transition-state theory on optB88-vdW//r²SCAN+rVV10 (no better than guessing on published processes) predicts that the initial uptake of GeCl4 with no inhibitor on bare Si(100), with buckled dimers (p(2×2)) versus amorphous Si2N2O with 1.7 NH2, 3.4 OH and 3.4 NH per nm² (p_precursor = 10 Pa) (remark: r2SCAN+rVV10 missed its lab check on sticking probabilities; first steps on ideal surfaces, not a film's selectivity; one patch of a glass that a learned potential made; the slab has a lower form; this approach missed its lab check on selectivity; uptake on bare Si may be too low) has a Δlog₁₀(uptake rate) at 400 °C (bare Si minus Si2N2O) of 4.0, a Δlog₁₀(uptake rate) at 500 °C (bare Si minus Si2N2O) of 3.8 and a Δlog₁₀(uptake rate) at 600 °C (bare Si minus Si2N2O) of 3.5.
DD-r²SCAN predicts that Sn at the Si position in sinoite (disilicon dinitride oxide) (net magnetization 1 μB (q = -1), 0 μB (q = -2)) (remark: one charge is never the lowest (negative U); such values missed their lab check) has a Franck–Condon relaxation energy in charge state -1 after a vertical transition from charge state -2 of 2.27 eV and a Franck–Condon relaxation energy in charge state -2 after a vertical transition from charge state -1 of 1.98 eV.
HSE06 hybrid DFT predicts that an O monovacancy complexed with Sn at the Si position in low quartz (silicon(IV) oxide) (charge +1, spin 1/2, about C1 symmetry, nucleus: Si with 4 O at 1.60 to 1.62 Å, 3.29 Å from the atom with the most spin) (remark: this charge is never the stable one; the isotropic part lacks core polarization) has a ²⁹Si Fermi contact term of -16.8 MHz and a silicon-29 dipolar hyperfine coupling constant (A∥ − A_iso)/2 of -1.85 MHz.
CCSD(T)//ωB97X-D3(BJ) predicts that the splitting of a free SnH3Br molecule into neutral SnH2Br and H fragments (remark: not checked against measurements) has a bond dissociation energy at 0 K of 3.14 eV.
r2SCAN meta-GGA predicts that an O atom (bonded to 2 In and 1 Ga at 1.93 to 2.17 Å) in amorphous In-Ga-Zn-O (In:Ga:Zn = 2:1:1) (pristine, quenched model 1) (remark: such values missed their lab check; a learned potential made the glass) has an electric quadrupole coupling constant C_Q of the O-17 nucleus of 2.85 MHz and a quadrupole asymmetry parameter η of 0.57.
scalar-relativistic r²SCAN predicts that a two-atom system of uncharged Co and Xe in free space (lowest-energy electronic state found) has a highest occupied one-electron energy level at an internuclear separation of 0.3 Å of -2.69 eV, a highest occupied one-electron energy level at an internuclear separation of 0.35 Å of -2.27 eV, a highest occupied one-electron energy level at an internuclear separation of 0.4 Å of -6.77 eV, a highest occupied one-electron energy level at an internuclear separation of 0.45 Å of -2.71 eV, a highest occupied one-electron energy level at an internuclear separation of 0.5 Å of -2.12 eV and a highest occupied one-electron energy level at an internuclear separation of 0.6 Å of -2.39 eV.
scalar-relativistic ωB97M-V gives a two-atom system of uncharged Kr and Au in free space (lowest state found, head-on (180° c.m. scattering), c.m. energies) (remark: not checked against measurements) a r_min at 1 eV of 2.291 Å, a r_min at 3 eV of 2.025 Å, a r_min at 10 eV of 1.740 Å, a r_min at 30 eV of 1.480 Å, a r_min at 100 eV of 1.195 Å and a r_min at 300 eV of 0.953 Å.
RPBE-D3//r²SCAN+rVV10 gives ZrCp(NMe2)3 adsorbed on bare rutile TiO2(110) (coverage 0.87 per nm², reacted: split into ZrC9H17N2 (on O and Ti) and C2H6N (on Ti), 1 Zr-N bond opened) (remark: not checked against measurements; depends on the slab's thickness; other products may be lower) a reactive adsorption energy relative to the gas-phase molecule (negative = exothermic) of -3.60 eV.
HSE06 hybrid DFT gives Sn at the Hf position in tetragonal hafnium(IV) silicate (I41/amd) (charge-state-specific ground-state geometry) (remark: not checked against measurements) a ΔV_rel (q = +1, EF = EV) of -0.1 Å³ and a relaxation volume of the defect with charge +1, electron chemical potential at the CBM of 3.8 Å³.
r²SCAN+rVV10 predicts that a Cl atom (bonded to Si) of intact adsorbed SiH3Cl on clean (111) surface of copper (adsorbed at a surface density of 1.14 × 10¹⁴ per cm²) (remark: at best metastable, as a reacted form is lower) has a chlorine–silicon bond length of 2.11 Å and a height relative to the topmost heavy atom of the surface before adsorption of 2.8 Å.
ωB97M-V/SMD//B3LYP-D4 predicts that the intermediate in the aqueous oxidation of the Ge-Ge bond of Ge(GeH3)F2-GeH3 (a cluster model of germanium) by peracetic acid (3 further explicit waters, etchant at 1 mol/L, multistep oxidation; at this point: adduct) has a WBI(Ge–Ge_leaving) of 0.92, an IAO net charge q(Ge) of the central atom of 0.99 e, an IAO charge q(Ge) of the leaving atom of 0.27 e and a new-bond Ge–O Wiberg index of 0.35.
PBE0-D3(BJ)//ωB97X-D3(BJ) predicts that the gas-phase dissociative electron attachment e⁻ + GaMe3(NHMe2) → GaMe2(NHMe2)⁻ (as loosely held pieces) + CH3 (remark: not checked against measurements) has a reaction threshold energy from thermochemistry at 0 K of 2.73 eV.
HSE06-D3(BJ)//r²SCAN+rVV10 with a CCSD(T) cluster correction gives the etch step (*Si)3Si• + CH3Cl(g) → (*Si)3SiCl + CH3(g) (the dangling bond taking Cl from CH3Cl) on Si(111) with one F bonded to every outermost Si atom (periodic surface cell, 1.15 nm² in area) (remark: this method missed its lab check on barriers; semilocal DFT tends to lower or remove radicals' barriers) an activation energy from the adsorbed state of 0.51 eV, a transition-state energy relative to the separated reactants of 0.20 eV, a reverse barrier from the adsorbed products of 0.77 eV and an overall activation barrier including product desorption (maximum energy increase from any state to a subsequent one) of 0.51 eV.
rev-vdW-DF2 predicts that the decomposition of surface-bound BH2N(CH3)2 to surface-bound BHN(CH3)2 and hydrogen adatom on W(110) (remark: not checked against measurements) has a ΔE of reaction with adsorbates at infinite separation of 0.00 eV.
scalar-relativistic r²SCAN gives a two-atom system of uncharged Y and Ru in free space (ΔE = E_pair − ΣE_atom, lowest electronic state identified) (remark: not checked against measurements) an interaction energy ΔE_int at 1.3 Å of 36.89 eV, an interaction energy ΔE_int at 1.4 Å of 19.93 eV, an interaction energy ΔE_int at 1.5 Å of 9.422 eV, an interaction energy ΔE_int at 1.6 Å of 3.067 eV, an interaction energy ΔE_int at 1.8 Å of -2.564 eV and an interaction energy ΔE_int at 2 Å of -3.833 eV.
rev-vdW-DF2 predicts that cyclo-[C(C(C)(CH3))CCC(CH2)CHCH] on Ru(0001) (remark: this method missed its lab check) has a formation energy referenced to gas-phase CH4 and H2 of 8.91 eV.
r2SCAN meta-GGA predicts that rhombohedral lithium metatantalate (R3c) (LiNbO3-type crystal, 1D strain normal to (10-10), transverse cell dimensions held constant) has a lowest phonon frequency at 7.5% tensile strain (small-supercell wavevectors, translational modes excluded, negative if imaginary) of 2.24 THz.
harmonic transition-state theory on rev-vdW-DF2 predicts that *CH3CHCH2 → *CH3CHCH + *H on the Al/Ni-terminated NiAl(110) facet (remark: this method missed its lab check on barriers) has a decadic logarithm of the forward rate coefficient in s⁻¹ at 200 °C of 5.8, a decadic logarithm of the forward rate coefficient in s⁻¹ at 300 °C of 7.0, a decadic logarithm of the forward rate coefficient in s⁻¹ at 400 °C of 7.9, a log10 of the reverse rate coefficient in s⁻¹ per surface site at 300 °C, for unit coverages of the reacting species of 6.8 and a log10 of the reaction probability per incident gas molecule at 300 °C of -6.7.
r2SCAN meta-GGA predicts that Cu substituting for Sc at the coincidence interface of Al3Sc(111) with O-terminated α-quartz SiO2(0001) (one solute atom per 0.87 nm², matched at 3:4 surface cells, rotated by 30°, SiO2 strained by 1.7% and 1.7%) (remark: not checked against measurements; an idealized interface, with no sites tried inside the SiO2; the partner has distorted; a lower structure may exist; the solute relaxes over 1 Å off that site) has a solute segregation energy to the energetically preferred site from a substitutional site in bulk Al3Sc (negative if bound) of -1.03 eV.
HISS + transition-state theory with r²SCAN prefactors predicts that hydrogen interstitial (H_i) in a-In-Ga-Sn-O with In:Ga:Sn = 4:1:1 (155-atom supercell, sample 1) (remark: a learned potential made the glass; the activation energy is too high, to judge by measurements) has an activation energy of the defect diffusion coefficient, charge +1, 100–400 °C of 1.44 eV and an Arrhenius pre-exponential of the diffusivity as log10(D0 in cm²/s), q = +1, T = 100–400 °C of -1.2.
r2SCAN meta-GGA predicts that a 180° ferroelectric domain wall lying in the (21-30) plane of wurtzite CdSe (IDB*, kink density 1 per 2.5 cells, wall displacement via kink migration, εxx = εyy = -3% with z along the polar axis) (remark: not checked against measurements) has a wall energy of 134.9 mJ/m², a domain-wall motion barrier per unit wall area of 77.5 mJ/m² and a polarization change across the domain wall of 106.9 μC cm⁻².
transition-state theory on HSE06-D3(BJ)//r²SCAN+rVV10 gives the reaction O-H* + MoCp2H2 → O-MoH2(C5H5)* + CpH (MoCp2H2 = bis(cyclopentadienyl)dihydridomolybdenum) at a full inhibitor layer of acetic acid (bound by AcOH + OH* → C2H3O2* + H2O; 5.4 per nm²) on amorphous Al2O3 with 7.2 OH per nm² (1.11 nm² cell, gas at 10 Pa) (remark: not checked against measurements; one patch of a glass that a learned potential made; the reference layer relaxed to a lower form; the slab has a lower form; with estimated vibrations) a lg(k/s⁻¹) for the reaction starting from the adsorbed state, 250 °C of -29.8.
ωB97M-V/SMD//B3LYP-D4 with 12 explicit outer waters predicts that the aqueous half-reaction [VCl(H2O)5]²⁺ + e⁻ ⇌ [VCl(H2O)5]⁺ (remark: the method's mean absolute error on like measurements is 0.19 V) has a standard redox potential (vs. SHE) of -0.07 V.
scalar-relativistic MP2 predicts that an isolated pair of neutral Ga and Sn atoms (lowest electronic state found, relative to the separate atoms) (remark: not checked against measurements) has an interaction energy ΔE_int at 0.8 Å of 451.6 eV, an interaction energy ΔE_int at 0.9 Å of 279.8 eV, an interaction energy ΔE_int at 1 Å of 171.9 eV, an interaction energy ΔE_int at 1.1 Å of 106.4 eV, an interaction energy ΔE_int at 1.2 Å of 66.78 eV and an interaction energy ΔE_int at 1.3 Å of 42.48 eV.
B3LYP-D4/C-PCM with no outer waters gives aqueous [Ge(HO2)2(OH)2(H2O)] (trigonal bipyramidal, singlet, ligand bound by 2 O, protonated at O ×2; ligand, in any protonation state: peroxide) an O–H bond length of the H with the most positive partial charge of 0.974 Å, a vibrational ZPE of 228.6 kJ/mol and a coordination number of Ge of 5.
r2SCAN meta-GGA gives an O atom (bonded to 3 Ga; 3.18 Å from the defect) at an O vacancy (charge 0; the missing O was bonded to 3 Ga; nearest metals Ga at 1.5 Å, Ga at 1.6 Å, Ga at 2.2 Å, Ga at 3.5 Å and Ga at 3.9 Å) in amorphous In-Ga oxide (In:Ga = 1:5) (remark: not checked against measurements; a learned potential made the glass; with the core hole its sign may differ) an initial-state O 1s core-level shift (CLS) from the mean O binding energy in the defect-free film of -0.46 eV and a change in the atom's initial-state O 1s binding energy on introducing the defect of -0.10 eV.
ωB97X-D3(BJ) predicts that the transition state of the gas-phase reaction Hf(CH3)2Cp2 + SiH(OSiH3)3 → Hf(Si(OSiH3)3)(CH3)2Cp + CpH (singlet path; second reactant: a molecular model of a hydride; surface modeled: silica) has a breaking hafnium–carbon bond distance of 2.53 Å, a Mayer bond order of the breaking Hf–C bond of 1.34, a breaking hydrogen–silicon bond distance of 2.39 Å, a Mayer bond order of the breaking H–Si bond of 0.09, a Hf···Si separation in the nascent bond of 2.71 Å and a MBO of the forming Hf–Si bond of 0.82.
HSE06 on r²SCAN geometries predicts that an O atom (bonded to 2 Ga and 1 Zn; to 2 Ga and 2 Zn without the defect; 3.64 Å from the defect) at interstitial H (charge +1; as a hydroxyl; nearest metals Ga at 2.4 Å, Zn at 2.4 Å, Zn at 2.5 Å, Zn at 2.8 Å and Ga at 2.9 Å) in amorphous InGaZnO4 (remark: such values missed their lab check; a learned potential made the glass) has an electric quadrupole coupling constant C_Q of the O-17 nucleus of 5.13 MHz.
HSE06 hybrid DFT predicts that O at the N position in aluminium nitride (remark: this charge state isn't settled) has a nearest-neighbor O-Al distance (charge state -1) of 1.75 Å and an off-center displacement of O (charge state -1) of 0.91 Å.
HSE06 hybrid DFT gives oxygen interstitial (O_i) in amorphous In-Ga oxide with In:Ga = 2:1 (at a site where it rests at charge 0 as a peroxide ion, with O bonded to In at 2.26 Å, In at 2.35 Å, and O bonded to Ga at 1.93 Å, In at 2.21 Å, In at 2.40 Å, Fermi level at the conduction band minimum, against ½O2) (remark: a learned potential made the glass; not checked against measurements, and a related check on crystals missed; one site in one model; includes a lasting rearrangement of the glass) a formation energy in charge state -2 of -1.13 eV.
PBEsol on r²SCAN geometries gives the model's 23 Ta atoms bonded to five C and one O in the electrode in a stack of monoclinic HfO2(001) between TaC(001) electrodes (remark: atoms' shifts narrowly missed their lab check; one small model of the interface) a mean initial-state Ta 4f CLS relative to the average BE in the electrode interior of 0.06 eV, a minimum initial-state Ta 4f core-level shift relative to the mean line inside the electrode of -0.06 eV and a maximum initial-state Ta 4f core-level shift relative to the mean line inside the electrode of 0.18 eV.
harmonic transition-state theory on rev-vdW-DF2 predicts that the reaction N2* → 2 N* on Si/Ti-terminated C54-TiSi2(131) (axes a < b < c) (remark: this method missed its lab check on barriers) has a decadic logarithm of the forward rate coefficient in s⁻¹ at 200 °C of 6.5, a decadic logarithm of the forward rate coefficient in s⁻¹ at 300 °C of 7.6, a decadic logarithm of the forward rate coefficient in s⁻¹ at 400 °C of 8.4, a log10 of the reverse rate coefficient in s⁻¹ per surface site at 300 °C, for unit coverages of the reacting species of -13.2 and a log10 of the reaction probability per incident gas molecule at 300 °C of -1.8.